LaRu$_{2}$GeSi in I4mm, No. 107; vdW-DF-cx (remark: doubtful: it includes the strain energy of another functional's geometry); formation energy from the elements -0.74 eV per atom
HgAsP in C2, No. 5; DFT (PBEsol); formation energy from the elements 0.09 eV per atom
GdCoGa$_{2}$ in Cmmm, No. 65; DFT (PBEsol); formation energy from the elements -0.57 eV per atom
Ti3Ru3C4 in P3m1; DFT (PBEsol); formation energy from the elements -0.02 eV per atom
HfSn$_{7}$B$_{4}$N$_{4}$ in Cm, No. 8; PET-OMat-S (machine-learned potential); formation energy from the elements 0.21 eV per atom
NbHfB$_{2}$ in Amm2, No. 38; DFT (PBEsol); formation energy from the elements -0.82 eV per atom
TiVO$_{4}$ in Pmn2$_{1}$, No. 31; HSE06 hybrid DFT; formation energy from the elements -2.85 eV per atom
Ti2WMoCo8 in P3m1; r2SCAN meta-GGA (remark: doubtful); formation energy from the elements -0.09 eV per atom
low-cristobalite AlPO4 in C2221; WC (remark: doubtful: it includes the strain energy of another functional's geometry); formation energy from the elements -2.62 eV per atom [measured: AlPO4 (hexagonal, P3121): formation enthalpy -1733 kJ/mol, or -2.9936 eV/atom (298 K)]
Mg$_{2}$Co$_{2}$Sn in P4/mbm, No. 127; SevenNet-l3i5 (machine-learned potential); formation energy from the elements -0.02 eV per atom
Mn$_{2}$GeCl$_{6}$ in C2/m, No. 12; r2SCAN meta-GGA (remark: doubtful: it includes the strain energy of another functional's geometry); formation energy from the elements -1.34 eV per atom
PoPBr in P3m1; vdW-DF-cx; formation energy from the elements -0.30 eV per atom
PbSn4S5 in R-3m; vdW-DF (remark: doubtful: it includes the strain energy of another functional's geometry); formation energy from the elements -0.61 eV per atom
Ca$_{2}$TiGeO$_{6}$ in I4/m, No. 87; r2SCAN meta-GGA; formation energy from the elements -3.01 eV per atom
Ti$_{6}$In$_{2}$N in P-3m1, No. 164; PET-OMat-S (machine-learned potential); formation energy from the elements -0.59 eV per atom
Ag$_{2}$ZrCl$_{6}$ in R-3, No. 148; PET-MAD-S 1.6+D3(BJ) (machine-learned potential); formation energy from the elements -1.49 eV per atom
Hg$_{4}$S$_{3}$Se in P-4m2, No. 115; MACE-MPA-0 (machine-learned potential); formation energy from the elements -0.15 eV per atom
MnAu$_{9}$Pt$_{2}$ in P4/mmm, No. 123; DFT-LDA (remark: doubtful: it includes the strain energy of another functional's geometry); formation energy from the elements 0.06 eV per atom
CsK5Sb2 in P3m1; HSE06 hybrid DFT (remark: doubtful: it includes the strain energy of another functional's geometry); formation energy from the elements -0.45 eV per atom
Hf$_{2}$Pt$_{2}$SSe$_{7}$ in P3m1, No. 156; PET-OMat-S (machine-learned potential) (remark: doubtful: it includes the strain energy of another functional's geometry); formation energy from the elements -0.89 eV per atom
TiSn$_{3}$S$_{6}$Se$_{2}$ in C2, No. 5; DFT (PBEsol); formation energy from the elements -0.57 eV per atom
CoNi2Ag3Sn6 in Pm; r2SCAN meta-GGA; formation energy from the elements 0.19 eV per atom
Sr$_{10}$N$_{4}$SeS$_{3}$ in P1, No. 1; r2SCAN meta-GGA; formation energy from the elements -1.41 eV per atom
Cd3Hg3Se2Te4 in Cm; r2SCAN meta-GGA; formation energy from the elements -0.41 eV per atom
Ba$_{4}$Hf$_{3}$S$_{10}$ in I4/mmm, No. 139; PET-MAD-S 1.6 (machine-learned potential); formation energy from the elements -2.21 eV per atom
Hf$_{6}$NiGa$_{2}$ in P-62m, No. 189; DFT (PBEsol); formation energy from the elements -0.41 eV per atom
PbInN in P4/nmm; HSE06 hybrid DFT (remark: doubtful: it includes the strain energy of another functional's geometry); formation energy from the elements 0.60 eV per atom
RaTiF$_{6}$ in R-3m, No. 166; r2SCAN meta-GGA; formation energy from the elements -3.97 eV per atom
BaBiLiSSe2 in Cmcm; SevenNet-l3i5+D3(BJ) (machine-learned potential); formation energy from the elements -1.29 eV per atom
Cs$_{2}$NaIrO$_{6}$ in Fm-3m, No. 225; DFT (PBEsol); formation energy from the elements -1.10 eV per atom
YMoN3 in Ama2; PET-OMAD-S (machine-learned potential); formation energy from the elements -1.01 eV per atom
MgSiCo$_{2}$ in Fm-3m, No. 225; r2SCAN meta-GGA; formation energy from the elements -0.24 eV per atom